Calculated properties

The reaction Si3H8 → SiH2(SiH3)* + SiH3* on OH-terminated amorphous HfO2 (6.7 OH nm⁻²) (cell footprint 1.19 nm²) was studied in optB88-vdW//r²SCAN+rVV10 (remark: not checked against measurements; one patch of a glass that a learned potential made; other bonds change too), where its adsorbed-product state energy with respect to the isolated reactants equals -0.52 eV.